tetragonal GeBiGaSe4 (I-4m2, tetragonal), under 3 GPa by SevenNet-l3i5 (machine-learned potential) => cell volume per atom 24.2 Å3/atom